DFT results

When Co on Ga's site in wurtzite GaN [P63mc] (charge -1, spin 3/2, about C3v symmetry, nucleus: Ga with 4 N at 1.94 to 1.95 Å, 5.17 Å from the atom with the most spin) is calculated with DD-PBE0 on HSE06 geometries (remark: the isotropic part lacks core polarization), the A$_{iso}$(⁶⁹Ga) is 0.73 MHz and the Ga-69 dipolar hyperfine constant A$_{dip}$ (A∥ = A$_{iso}$ + 2A_dip) is 0.20 MHz.